Calculated properties

Formula; Case; Functional; Remark; Volume per cation [Å^3]; Mean of the two in-plane normal stresses (positive in tension) [GPa]
t-HfO₂:Gd (P42/nmc) with 12.5% Gd on the cation sublattice and 3.12% charge-compensating V_O on the O sublattice; clamped to the polar phase's (001) plane at +2% biaxial strain, in its own lowest orientation, one quasi-random Hf28Gd4O62 cell; r2SCAN+rVV10; the tetragonal cell is distorted, and is tetragonal only on average; 35.13; 6.8